crystal  space group  case  theory  remark  result
wurtzite ZnO  P6_3mc  Si on the Zn site neighboring a vacant Zn site, charge +2, spin 1, about Cs symmetry, nucleus: Zn with 4 O at 1.93 to 2.01 Å, 2.01 Å from the atom with the most spin, mean of 2 alike  PBEsol on HSE06 geometries  -  ⁶⁷Zn electric quadrupole coupling e²qQ/h 8.61 MHz; integrated spin magnetization in the atom's Voronoi volume 0.021 electrons
bare Si(100) in the p(2×2) buckled-dimer reconstruction  -  Hf atom (bonded to 4 I, and to 2 Si of the surface) of intact adsorbed HfI4, coverage 0.85 × 10¹⁴ cm⁻²  r2SCAN+rVV10  -  d_min(Hf–I) 2.74 angstrom; longest Hf–I bond length 3.11 angstrom; shortest Hf–Si bond length to the surface 2.69 angstrom; max. Hf-Si bond length (adsorbate-substrate) 2.70 angstrom; height along the surface normal, measured from the adsorbate-free slab's topmost heavy atom 2.0 angstrom
amorphous InGaZnO4  -  O atom (bonded to 3 In and 1 Ga at 1.89 to 2.50 Å), defect-free, quenched sample 7  HSE06 on r2SCAN geometries  such values missed their lab check; a learned potential made the glass  oxygen-17 quadrupolar coupling C_Q -4.18 MHz
O vacancy with added F near the interface of SiO2 on the polar faces of GaN  -  0.7 Å deep in a-SiO2 on Ga-face GaN (0001), interface 1  TASK  one site in one model; the same calculation in HSE06 missed its lab check  +1/0 CTL relative to the GaN VBM 2.30 eV
the aqueous cleavage of the Si-O bond of Si(OH)3-OSi(OH)3 (a cluster model of SiO2) by two HF  -  3 further explicit waters, etchant at 1 mol/L, its parts already together, associative path  LC-ωPBE-D3(BJ)/SMD//B3LYP-D4  this method missed its lab check  effective activation Gibbs energy at 25 °C (maximum rise above the lowest preceding minimum, reactants included) 56.2 kJ mol⁻¹; log10(k_Eyring/s⁻¹) per bond at 25 °C with 1 mol/L pre-associated etchant 3.0
unimolecular gas-phase decomposition of AgCl(CO) to AgCl + CO  -  -  r2SCAN-D4//ωB97X-D3(BJ)  not checked against measurements  bond dissociation energy (BDE) at 0 K 1.40 eV
Q³ α-cristobalite SiO2(101) surface (4.9 SiOH nm⁻²)  -  band of the bend of OH bonded to Si (mixed with the Si-O stretch of OH bonded to Si; the higher in wavenumber of 2 such; one mode per cell) at the reacting site after the step O-H* + SiH2I2 → O-SiH2I* + HI, A_cell = 1.6 nm²  rev-vdW-DF2  such values missed their lab check in r2SCAN+rVV10; the product may have lower forms  harmonic frequency 884 1/cm
gaseous TiCl(OMe)⁻  -  doublet, anion of: chloro(methoxo)titanium  ωB97X-D3(BJ)  -  charge on the Ti atom from Hirshfeld population analysis (HPA) -0.21 e; charge on the Cl atom from Hirshfeld population analysis (HPA) -0.41 e; net Hirshfeld charge on the methoxide ligand -0.38 e; Hirshfeld spin population ρ_spin(Ti) 1.02; Hirshfeld spin population ρ_spin(Cl) 0.00; Hirshfeld spin pop. on OMe -0.01
gas-phase reaction W(NMe2)5 → W(NMe2)4 + NMe2  -  -  ωB97M-V//PBE0-D3(BJ)  not checked against measurements  BDE at 298 K 191.5 kJ mol⁻¹; free energy change ΔG for the reaction at 298 K, 1 bar 130 kJ mol⁻¹; free energy change ΔG for the reaction at 500 K, 1 bar 90 kJ mol⁻¹; free energy change ΔG for the reaction at 700 K, 1 bar 51 kJ mol⁻¹
Pt2Al3 intermetallic  P-3m1  Al-on-Pt antisite defect  PBEsol + dilute-defect thermodynamics  not checked against measurements  Arrhenius formation energy at 300 °C at exact stoichiometry 1.68 eV; effective defect formation energy E_f,eff from the local Arrhenius slope of concentration at 300 °C, off-stoichiometric with 0.2 at.% excess Al 0.00 eV; effective defect formation energy E_f,eff from the local Arrhenius slope of concentration at 300 °C, off-stoichiometric with 0.2 at.% excess Pt 3.70 eV
reaction SeO(OH)(g) + e⁻ → SeO(g) + OH⁻(g)  -  -  ωB97M-V//ωB97X-D3(BJ)  not checked against measurements  thermochemical threshold at 0 K 0.87 eV
aqueous conversion of [Ta(NH2O)(OH)4(H2O)] (distorted pentagonal bipyramidal, singlet, ligand bound by 1 O on N and 1 amine N) to [Ta(NH2OH)(OH)5] (octahedral, singlet, ligand bound by 1 amine N, protonated at O on N)  -  balanced by liquid water; ligand, in any protonation state: hydroxylamine  ωB97M-V/SMD//B3LYP-D4 with no outer waters  not checked against measurements  standard ΔG at 25 °C 14.7 kJ mol⁻¹